Calculated properties

formula & space group & functional & result \\
\hline
TlAgS & Pnma & r²SCAN & m_h* along c 0.48 m₀; hole effective mass along b 0.52 m₀; a-axis hole effective mass 3.9 m₀ \\
monoclinic MgBiF5 & C2/c, no. 15 & r²SCAN & m* of holes at 12° from the c-axis 2.5 m₀; hole effective mass along b 3.7 m₀; hole effective mass m_h* at 12° from the (100) normal 20 m₀ \\
FrTe2O6 & R-3m & r²SCAN & hole eff. mass (ab plane) 3.0 m₀; m_h* along c 0.25 m₀ \\
trigonal CsK2YbP2O8 & P-3m1, no. 164 & r²SCAN & hole eff. mass (ab plane) 8.7 m₀; m_h* along c 13 m₀ \\
C11H11NO5 & P-1 & r2SCAN+rVV10 & hole effective mass along [1−11] 5.2 m₀; hole effective mass m_h* at 22° from the (100) normal 22 m₀; hole mass 3° off [011] 49 m₀ \\
trigonal MoPuPaO6 & P-31c, no. 163 & r²SCAN & hole eff. mass (ab plane) 8.7 m₀; m_h* along c 2.2 m₀ \\
tetragonal GaKH4 & P42/nmc, no. 137 & r²SCAN & hole eff. mass (ab plane) 1.6 m₀; m_h* along c 9.0 m₀ \\
Sr2EuSbBr3 & P4/mmm & r2SCAN+rVV10 & hole eff. mass (ab plane) 19 m₀; m_h* along c 17 m₀ \\
CaReBr6 & R-3 & r2SCAN+rVV10 & hole eff. mass (ab plane) 3.8 m₀; m_h* along c 2.9 m₀ \\
alpha-BeH2 & Ibam, no. 72 & r²SCAN & a-axis hole effective mass 1.1 m₀; hole effective mass along b 1.2 m₀; m_h* along c 1.6 m₀ \\
monoclinic NpAgLiO5 & C2/c, no. 15 & r²SCAN & hole effective mass along [10−1] 0.84 m₀; hole effective mass along b 4.7 m₀; hole mass 13° off [101] 8.0 m₀ \\
triclinic In2SiSeS2 & P-1, no. 2 & r2SCAN+rVV10 & hole mass 13° off [1−1−1] 0.56 m₀; hole mass 12° off [01−1] 0.78 m₀; hole mass 15° off [111] 2.4 m₀ \\
triclinic NpRbH2Br8 & P-1, no. 2 & r2SCAN+rVV10 & hole effective mass along b 2.9 m₀ \\
C4H4N6S4Zn & P212121 & r2SCAN+rVV10 & m_h* along c 6.7 m₀; hole effective mass along b 22 m₀; a-axis hole effective mass 43 m₀ \\
tetragonal Cs4HTeCl & I4mm, no. 107 & r2SCAN+rVV10 & hole eff. mass (ab plane) 1.6 m₀ \\
orthorhombic Ga6Ca5O14 & Cmc21, no. 36 & r²SCAN & a-axis hole effective mass 3.5 m₀; hole effective mass along b 4.2 m₀; m_h* along c 9.0 m₀ \\
LiTlFeBr4 & I-4 & r2SCAN+U+rVV10 & hole eff. mass (ab plane) 1.4 m₀; m_h* along c 0.80 m₀ \\
tetragonal ScCuTeO6 & P42nm, no. 102 & r²SCAN & hole eff. mass (ab plane) 1.8 m₀; m_h* along c 2.1 m₀ \\
triclinic B17H17S2 & P-1, no. 2 & r2SCAN+rVV10 & hole mass 11° off [11−1] 4.1 m₀; hole mass 17° off [011] 6.1 m₀; m* of holes at 10° from the a-axis 22 m₀ \\
CsLu(SeO4)2 & P-3 & r²SCAN & hole eff. mass (ab plane) 14 m₀; m_h* along c 8.4 m₀ \\
tetragonal CuBi2O4 & I4/mmm, no. 139 & r²SCAN & hole eff. mass (ab plane) 0.44 m₀; m_h* along c 7.5 m₀ \\
tetragonal KRb2AsO4 & I-42m, no. 121 & r²SCAN & hole eff. mass (ab plane) 2.4 m₀ \\
K6MoP4 & P63mc & r2SCAN+rVV10 & hole eff. mass (ab plane) 3.2 m₀; m_h* along c 8.6 m₀ \\
monoclinic Mn3Tl2Cl8 & C2/m, no. 12 & r2SCAN+U+rVV10 & m_h* (8° from c*) 3.3 m₀; m* of holes at 8° from the a-axis 5.5 m₀; hole effective mass along b 12 m₀ \\